Simulation summary

HfTa4C5 (I4/m, No. 87) by PET-OMAD-S (machine-learned potential) => V/N 11.2 Å³ per atom
Cs2OsCl6 (Fm-3m, No. 225), (110)-oriented surface, d_slab = 10.8 Å by MACE-MPA-0 (machine-learned potential) => surface energy per unit area 0.11 J/m^2
Te2Se (P63mc) by SevenNet-l3i5+D3(BJ) (machine-learned potential) (remark: doubtful: it relaxed to a cell whose proportions differ from the given one's by over 8%) => V/N 28.0 Å³ per atom
Cd5ZnS3Se3 (R3, No. 146), neutral selenium monovacancy (V_Se) (site 1 of 3), cell size N_atoms = 24 by DD-PBE0 => computed largest spacing between adjacent energy levels near the Fermi level 2.072 eV, computed highest occupied to lowest unoccupied eigenvalue gap 2.072 eV